Task: estimate the HSE06 hybrid DFT result for trigonal ordered SnZnSe₀.₅Te₁.₅ (P3m1).
Answer: theoretical band gap E_g 0.9 eV

Q: What does HSE06 hybrid DFT give for monoclinic scandium dioxide (C2/m)?
A: The theoretical minimum direct band gap is 5.406 eV.